{"formula": "Si3B2N6", "sg": "I-43m", "xc": "r2SCAN", "optical dielectric constant calculated with r2SCAN": 3.67}
{"formula": "GeSi2C3", "sg": "Cmc2_1", "xc": "r2SCAN", "optical dielectric constant calculated with r2SCAN": 6.96}
{"formula": "GaPaSe4", "sg": "C2/m", "xc": "r2SCAN", "optical dielectric constant calculated with r2SCAN": 6.26}
{"formula": "Sr3C4Te", "sg": "C2/m", "xc": "r2SCAN", "optical dielectric constant calculated with r2SCAN": 4.14}